{"formula": "V_O–2H complex near the a-HfO₂/monolayer WS₂ interface", "case": "at a depth of 1.1 Å in amorphous HfO₂ from interface 1", "xc": "TASK", "remark": "one site in one model; one charge is only metastable; the passivant doesn't stay bonded at the defect; the same calculation in HSE06 missed its lab check", "Et − EV (+3/+2, ML WS₂) [eV]": -0.13}